First-principles data

- CoGeV (space group No. 62): r²SCAN volumetric mass density 7.79 g/cm³, ΔE vs. competing phases 97 meV/atom, atomization energy per atom 4.70 eV per atom, D(E_F) 0.25 per eV per atom
- CaGe6N8 (space group No. 44): r²SCAN formation enthalpy -0.28 eV per atom
- Rb2Zn3S4 (space group Ibam): r²SCAN κ_L along the highest-κ direction at 300 K (r2SCAN, BTE) 1.80 W/(m·K)
- Cd5Te4S (space group R3m), (11-26) surface: r2SCAN+rVV10 E_surf 0.50 J m-2
- CuMnS2Tl (space group No. 119): HSE calculated electronic band gap 2.11 eV
- As2Mn2Ra (space group No. 139): HSE calculated electronic band gap 1.14 eV
- HgMgSe2 (space group No. 122), temperature: 300, grain: 20: Boltzmann equation in PBEsol isotropic average of κ_ph at T = 300 K from the Peierls-Boltzmann equation at the PBEsol level 0.81 W/(m·K), smallest principal value of the PBEsol BTE lattice thermal conductivity tensor at 300 K 0.78 W/(m·K), κ_L,max/κ_L,min at 300 K from the PBEsol phonon BTE 1.13, PBEsol-BTE average phonon linewidth normalized by frequency at 300 K 4.69 %, interband tunnelling share of κ_lat at 300 K (Boltzmann equation, PBEsol functional) 12.86 %, average lattice thermal conductivity for a grain size of 20 nm at 300 K (BTE, PBEsol) 0.44 W/(m·K)
- BaCoMgN2(20-1) (space group No. 12): r²SCAN work function Φ 1.75 eV
- Co4Fe3Si(101) (space group No. 139): r²SCAN E_surf 2.75 J m-2
- Sc3Te2Se2 (space group C2/m): r²SCAN formation enthalpy -1.69 eV per atom
- CoSe4V2 (space group No. 12): r²SCAN cell volume per atom 18.9 Å³/atom
- RbIrS2 (space group R-3m): r2SCAN+rVV10 indirect exciton binding energy including ionic screening 0.0563 eV, lowest exciton binding energy including phonon screening 0.0563 eV, phonon-screened radius of the lowest exciton 13.6 angstrom, 90th-percentile phonon energy weighted by contribution to ionic screening 39 meV, relative reduction in binding energy of the lowest exciton (direct or indirect) due to ionic screening 22 %
- BeHg4In2Te8 (space group No. 119): strained cells' stresses (r2SCAN+rVV10) P-wave modulus M as provided to AMSET 59 GPa
- CdTiO3 (space group Pna21), temperature: 300: HSE phonon thermal conductivity along c at 300 K from Boltzmann transport calculations with the HSE06 hybrid functional 2.68 W/(m·K)
- AgBiCl6Cs2 double perovskite (space group No. 225): HSE calculated electronic band gap 2.76 eV [measured: band gap 2.8 eV (indirect)]
- BrClPb (space group No. 62): DD-r2SCANH with spin-orbit coupling DD-r2SCANH minimum direct gap minus fundamental gap 0.21 eV